Simulation summary

* SiCH3(ads) → CH3(ads) + Si(ads) on CoSi2(110) (Co/Si termination): r²SCAN+rVV10//rev-vdW-DF2 (remark: the same calculation in rev-vdW-DF2 missed its lab check) intrinsic activation energy of the surface step, from the adsorbed reactant 1.89 eV
* alpha-Al2O3, carbon replacing aluminum next to zinc replacing aluminum, charge -1, spin 1/2, about C1 symmetry, nucleus: O with 1 C at 1.39 Å and 3 Al at 1.95 to 2.22 Å, 1.39 Å from the atom with the most spin: r²SCAN on HSE06 geometries (remark: in a test radical the isotropic part was over 25% off the all-electron value) isotropic part of the ¹⁷O hyperfine tensor -23.0 MHz, ¹⁷O anisotropic HFCC A_aniso (A∥ = A_iso + 2A_aniso) -14.3 MHz
* bare monoclinic HfO2(-111), surface Hf atom (bonded to 6 O, and to F of the adsorbate; 1.1 Å below the adsorbate-free surface's top heavy atom) beside intact adsorbed ClF3, coverage 0.76 per nm²: r²SCAN on r²SCAN+rVV10 geometries (remark: at best metastable, as a reacted form is lower) Bader effective charge of hafnium in the ground state 2.66 e, Hf Bader charge (core-hole state, incl. hole charge) 2.81 e
* the reaction Cu(CF2C(O)CHC(CF3)O)(cod)* → Cu(CF2C(O)CHC(CF3)O)* + cod* on Al/Cu-terminated η2-CuAl(001) (axes b < c < a), cod: 1,5-cyclooctadiene: RPBE//rev-vdW-DF2 (remark: only an estimate, as no saddle converged) intrinsic activation energy of the surface step, from the adsorbed reactant 0.92 eV
* a bilayer of GaSe-type Ga2SSe (Se-Ga-Ga-S from the bottom) on SnS2 in AbC BccB stacking, sites lettered from the bottom, anions in capitals, strained to a common lattice: rev-vdW-DF2 (remark: not checked against measurements) vacuum-aligned VBM (upper-side vacuum) -6.252 eV, conduction band minimum relative to the top vacuum level -5.640 eV
* InAs(110), clean surface, band of the Hf-Cl stretch of Cl bonded to Hf (the higher in wavenumber of 2 such; one mode per cell) at the reacting site after the step HfCl4 → HfCl3* + Cl*, supercell cross-section 1.6 nm²: r²SCAN+rVV10 (remark: not checked against measurements; noisy force constants; the product may have lower forms) out-of-plane IR intensity per cell 28 km/mol
* second saddle point on the pathway for aqueous-phase Si–N cleavage by NH3 in a Si(NH2)3–NH2 cluster representing silicon nitride, 3 further explicit waters, etchant at 1 mol/L, associative path; at this point: H transfer: B3LYP-D4/C-PCM r(Si–N_leaving) 1.880 Å, absolute value of the imaginary frequency 972 1/cm
* initially bare ZrN(100), after replacing 2.4 N per nm² by O, 0.84 nm² cell: r²SCAN+rVV10 (remark: from a provisional projection) ⟨ICOHP⟩ of O–Zr bonds, added O bound to 5 Zr -2.49 eV, average O–Zr ICOBI of added O atoms coordinated to 5 Zr 0.32
* bare β-Si3N4(0001), C atom (bonded to 2 F and 2 C; C-F 1.31 to 1.42 Å, C-C 1.57 Å) of intact adsorbed octafluorocyclobutane, coverage 0.67 per nm²: HSE06 ΔSCF on r²SCAN+rVV10 geometries (remark: not checked against measurements; the surface is metastable, as it has a lower form; at best metastable, as a reacted form is lower; less sure, as electrons probably drifted into a level that the hole pulls down) core-level C 1s binding-energy shift (relative to C bonded to 2 F and 2 C in gaseous C4F8) -0.23 eV
* diamond-cubic Ge (Fd-3m), S on Ge's site, charge +2, no free-carrier scattering, 1e20 defects/cm³: r²SCAN + T-matrix and Boltzmann transport (remark: this method missed its lab check on dopants that give free carriers) drop in κ_lat at T = 300 K 24 %, 300 K thermal resistivity rise due to defects 5.3 m K/kW
* gaseous P(OH)(OiPr)2⁻, doublet, in loosely held pieces, anion of: hydroxydiisopropoxyphosphine: ωB97X-D3(BJ) ZPE 5.759 eV
* a single Ta adatom on Rh(111) under 3% of biaxial tension: r²SCAN+rVV10 (remark: this method missed its lab check on metal adatoms; the slab's magnetism may be an artefact) E_ads (vs. isolated atom, negative = bound) -8.338 eV
* dissociation of adsorbed SiH3Cl into adsorbed SiH2Cl and adsorbed H on Ni-terminated δ-Ni2Si(100), axes ordered b < a < c, at a CO precoverage of 5.7 nm⁻², cell cross-section 1.05 nm^2: RPBE//rev-vdW-DF2 (remark: not checked against measurements; the layer rearranges into a higher form than its reference, and a lower one may exist; it may split as it lands) reaction energy E_rxn, non-interacting separate adsorbates 0.09 eV
* organosilicate glass (SiCOH) with 25% of its bridges as Si-CH2-Si (Si32C16O48H32 model), one NH3 molecule, at one cell's bottleneck, in a ring of 10 Si, 3 C and 7 O atoms, centred 2.07 Å from the nearest atom of the undisturbed glass, closest contact H to O 1.94 Å: r²SCAN+rVV10 (remark: not checked against measurements; the glass is a bond-switching model) permeation barrier (highest point on the lowest-barrier path through the glass, relative to the free gas) 0.27 eV, ETS − E_min for diffusion (TS: highest point of the easiest path through the glass, min: lowest-energy site) 0.75 eV, ZPE correction to the permeation barrier 0.09 eV
* an extra Au atom in amorphous HfO2, mean over cells' lowest sites: DD-PBE0 on r²SCAN geometries (remark: not checked against measurements; a learned potential made the glass) transition level (3+/+) above Ev 1.59 eV, transition level (+/−) above Ev 3.60 eV
* non-crystalline In-Ga oxide of metal composition In:Ga = 1:5, H atom (neighbours Ga at 1.58 Å (which has 3 O), In at 2.17 Å (5 O); nearest O at 2.44 and 2.59 Å) at an O vacancy with one H 3.0 Å away (charge -1; as H on metal; the missing O was bonded to 3 Ga; the metals nearest to the vacant site are Ga at 1.4 Å, Ga at 1.7 Å, Ga at 2.2 Å, Ga at 3.5 Å and Ga at 3.5 Å): DFT (r2SCAN) (remark: such values missed their lab check, which had only other elements; a learned potential made the glass; metals trap two of the electrons, and in HSE06 such forms are almost never as stable as charge +1; includes a lasting rearrangement of the glass) C_Q(²H) 0.080 MHz, electric field gradient asymmetry parameter 0.13
* a free-standing (010) film of 6 cation layers cut from polar orthorhombic (Pca21) ZrO2, polar axis c, 2×1 cell, bare, doped with 2 Y for Zr and 1 O vacancy per 54 Å² cell, dopants in the second cation layer: r²SCAN on r²SCAN+rVV10 geometries (remark: the same calculation in r2SCAN+rVV10 missed its lab check; the doped film is only metastable; the doped film is only metastable with the dopants in the middle; includes a rearrangement of a face with the dopants in the middle) Y segregation energy relative to the slab centre (negative if favourable) 0.181 eV per Y
* non-crystalline Ga-Zn oxide of metal composition Ga:Zn = 2:1, Ga atom (bonded to 5 O; 3.66 Å from the defect) at interstitial H (charge -1; as H on metal; nearest metals Ga at 1.6 Å, Ga at 2.0 Å, Ga at 2.5 Å, Ga at 3.1 Å and Zn at 3.4 Å): DFT (r2SCAN) (remark: such values missed their lab check; a learned potential made the glass; usually not the lowest form at this charge; the sign means little, as η is near 1) C_Q (e²qQ/h) of ⁷¹Ga -17.6 MHz, electric field gradient asymmetry parameter 0.90
* NO adsorbed on Ir(111) precovered with 1.9 (EtCp) per nm², 1.61 nm² cell: rev-vdW-DF2 (remark: this method missed its lab check on clean surfaces; the layer rearranges into a lower form than its reference) adsorption energy E_ads (negative = bound) -2.32 eV
* amorphous SiCN:H with a hydrogen content of 21 at.% (simulation cell Si46N32C26H28), reaction Si-C + H2 → Si-H + H-C of one molecule with one Si-C bond, one representative 1.91 Å Si–C bond, first shell of attacked Si: 2 N + 2 C, of leaving C: 1 H + 3 Si at 97°, 112° and 127° from the bond, values at the reaction saddle point: r²SCAN+rVV10 (remark: the glass is a bond-switching model; other bonds change too) magnitude of the imaginary frequency with all other glass atoms fixed 870 1/cm, leaving-group distance d(Si–C_lg) at the attacked Si 2.24 Å, Si–H distance (attacked atom to the molecule's attacking atom) 1.65 Å, distance between the attacking H of the molecule and the transferred H 1.16 Å, C(leaving)–H(transferred) distance 1.26 Å
* vapor-phase ligand metathesis of Hf(CH3O)(CH3)3 with Al(CH3)3 giving Hf(CH3)4 and Al(CH3O)(CH3)2: collision-limit rate theory on PW6B95-D3(BJ)//ωB97X-D3(BJ) (remark: not checked against measurements; no saddle was found, and the real rate may be far lower) log10 of an upper limit on the rate constant (cm³ molecule⁻¹ s⁻¹) at 100 °C in the high-pressure limit -17.4, log10 of an upper limit on the rate constant (cm³ molecule⁻¹ s⁻¹) at 200 °C in the high-pressure limit -15.6, log10 of an upper limit on the rate constant (cm³ molecule⁻¹ s⁻¹) at 300 °C in the high-pressure limit -14.5, log10 of an upper limit on the rate constant (cm³ molecule⁻¹ s⁻¹) at 400 °C in the high-pressure limit -13.7
* reaction 3 MoBr4(g) + SiHCl3(g) + 11/2 H2(g) → Mo3Si(s) + 3/2 Br2(g) + 9 HBr(g) + 3 HCl(g): RPBE//rev-vdW-DF2 (remark: this method missed its lab check, putting depositions too far uphill) ZPE-uncorrected reaction energy (electronic energies only) 5.45 eV, ΔG_rxn (200 °C, each gas at 1 bar) 2.98 eV, ΔG_rxn (300 °C, each gas at 1 bar) 2.49 eV, ΔG_rxn (400 °C, each gas at 1 bar) 2.02 eV
* wurtzite GaN (P63mc), iron replacing gallium next to lithium replacing gallium, lowest formation energy configuration for each q: hybrid DFT (HSE06) (remark: the spin is unsure; not checked against measurements) minimum principal component of the elastic dipole tensor for q = 0 (positive = expansive) 1.1 eV, middle principal value of the elastic dipole tensor Pij at q = 0 (positive = expands the crystal) 3.3 eV, P1 in the 0 charge state (elastic dipole principal values ordered P1 ≥ P2 ≥ P3, positive for dilatation of the crystal) 5.6 eV
* non-crystalline Ga-Zn oxide of metal composition Ga:Zn = 1:1, O atom (bonded to 2 Ga and 1 Zn; 3.21 Å from the defect) at an O vacancy (charge +2; the missing O was bonded to 2 Ga and 1 Zn; nearest metals Ga at 1.8 Å, Zn at 2.5 Å, Ga at 2.6 Å, Ga at 2.7 Å and Ga at 3.4 Å): HSE06 on r²SCAN geometries (remark: such values missed their lab check; a learned potential made the glass; includes a lasting rearrangement of the glass) ¹⁷O C_Q 4.74 MHz